1. Pd2Si [P-62m], Hf on Si's site, the lowest of the inequivalent sites, rich limits set by the pure elements or spontaneous vacancies, ignoring other compounds: r²SCAN (remark: not checked against measurements) solution energy (Pd-rich, Hf from bulk Hf) -1.80 eV, solution energy (Si-rich, Hf from bulk Hf) 0.28 eV